{"formula": "Th diffusion along the Ir(111)/N-terminated WC-type TaN(0001) coincidence interface", "case": "16:13 surface unit cells, twist angle 13.9°, in-plane strain in TaN of 2.7% and 2.7%", "xc": "DFT-PBEsol", "remark": "the same calculation in r2SCAN missed its lab check; an idealized interface", "Arrhenius activation energy for diffusion along [1-21], including any point-defect formation term [eV]": 3.86}
{"formula": "H diffusion in Al (bulk)", "xc": "DFT-PBEsol", "remark": "the same calculation in r2SCAN missed its lab check", "overall diffusion activation energy (migration plus any defect formation) [eV]": 0.17}